Calculations on Mg2NiAu in Fm-3m (on the lattice of Mg2NiCu) with DFT-r2SCAN yield a density of states within about 0.2 eV of the Fermi level of 0.385 states/eV per atom, a mean Fermi velocity of 8.759 10⁵ m/s and a largest spin moment on one atom of 0.000 μB.

Calculations on the barium cadmium tin selenide BaCdSn2Se4 in No. 12 with DFT-HSE06 (remark: doubtful: it includes the strain energy of another functional's geometry) yield a formation energy of -0.89 eV/atom.

Calculations on antiperovskite PdCo3N with DFT-PBEsol yield a volume of 10.5 Å³/atom.

As measured, unstrained WS2 (3R, R3m) has a smallest direct gap of 2.06 eV (77 K, A exciton transition energy, exciton binding not added). Calculations on 3R-WS2 (+4.5% shear deformation between [1-100] and [11-20]) with HSE06+D3(BJ) yield a computed smallest direct gap of 2.349 eV.

With PET-OMat-S (machine-learned potential), we obtain for Ga4As3N in No. 215 an energy of mixing from GaAs and GaN in the F-43m structure of 178.7 meV/atom.

With DFT-PBEsol, we obtain for CuK4CsO2Se in No. 123 (+0.75% axial strain in the [001] direction) a volume of 28.5 Å³/atom.

Calculations on intermetallic Cu5Sn in No. 5 with DFT (LDA) (remark: doubtful: it includes the strain energy of another functional's geometry) yield a formation energy of 0.03 eV/atom.

Calculations on ordered In0.5Ga0.5Sb in No. 25 with DFT-r2SCAN yield a formation energy of 0.04 eV/atom.

Calculations on the hafnium tin oxide HfSnO4 in No. 65 (under biaxial strain of -4.5% in the (001) plane, other dimensions fixed) with DD-r2SCANH yield a computed smallest direct gap of 5.846 eV.

With r2SCANh, we obtain for the cesium sodium iridium chloride Cs2NaIrCl6 in No. 225 a computed band gap of 2.82 eV.

With rVV10, we obtain for the palladium nickel telluride PdNiTe4 in No. 10 (+4.5% shear deformation between [001] and [010]) a lowest optical phonon at the zone centre (negative if imaginary) of 62.20 cm⁻¹.

With DFT-PBEsol, we obtain for the aluminum bismuth telluride AlBiTe2 in No. 15 a volume of 30.2 Å³/atom.